Computed values

## V_O with added F near the a-Al2O3/a-In3GaZn2O8 interface, 6.7 Å from interface 2 on the amorphous In3GaZn2O8 side
r2SCAN meta-GGA results
remark: one site in one model; the defect moves or rebonds away from this site; a lower structure may be missing; includes a wider rearrangement of the stack; its depth differs with its charge; not checked against measurements
F binding energy relative to interstitial F 5.9 Å into a-In3GaZn2O8, positive if bound, EF at the VBM of a-In3GaZn2O8: 0.40 eV
F binding energy relative to interstitial F 5.9 Å into a-In3GaZn2O8, positive if bound, EF at midgap of a-In3GaZn2O8: 0.40 eV
F dissociation energy to interstitial F 5.9 Å into a-In3GaZn2O8, EF at the CBM of a-In3GaZn2O8: 0.40 eV